| Formula | Case | Functional | Remark | Result |
|---|---|---|---|---|
| Ga on Si's site near the interface of Si3N4 on the polar faces of Al0.25Ga0.75N | 2.8 Å into the amorphous Si3N4 from interface 2, the N face, (000-1), of Al0.25Ga0.75N against Si3N4, at a site bonded to 4 N | HSE06 | one site in one model | net spin magnetic moment in charge state -2 1 μB; Ga–N bond length, the shortest bond of the Ga atom, in charge state -2 1.872 Å; IAO partial charge on Ga (charge state -2) 0.86 e; maximum Hirshfeld spin moment on a single atom (Si), charge state -2 0.40 μB |
| substitutional sulfur on the carbon site in the vicinity of the polar-face 4H-SiC/SiO2 interface | 1.2 Å into the 4H-SiC from interface 1, the Si face, (0001), of 4H-SiC against SiO2, at a site bonded to 4 Si | HSE06 | one site in one model | net spin magnetic moment in charge state +2 0.00 μB; S–Si bond length, the shortest bond of the S atom, in charge state +2 2.194 Å; IAO partial charge on S (charge state +2) -0.12 e |
| one N2 molecule on freestanding 1H-MoS2 monolayer with a Mo-centred vacancy complex that removes all six bonded S | in its physisorption well | HSE06-D3(BJ) on r²SCAN+rVV10 geometries | the molecule can also react with the sheet | total spin magnetic moment 6 μB; largest antiparallel local magnetic moment (magnitude, within the PAW sphere) 0.25 μB; μ_max (PAW sphere) 1.13 μB; computed E_LUMO − E_HOMO at Γ (74 sheet atoms per periodic cell) 0.69 eV |
| As dangling bond (backed by one As, one Ga and one In) with added O near the interface of Al2O3 on As-terminated In0.5Ga0.5As(001) | 0.9 Å into the In0.5Ga0.5As from interface 1, the upper As-terminated (001) face of In0.5Ga0.5As against Al2O3 | HSE06 | one site in one model; the passivant also bonds to other atoms | net spin magnetic moment in charge state -1 0.00 μB; O–Al bond length, the shortest bond of the O atom, in charge state -1 1.827 Å; IAO partial charge on O (charge state -1) -0.81 e |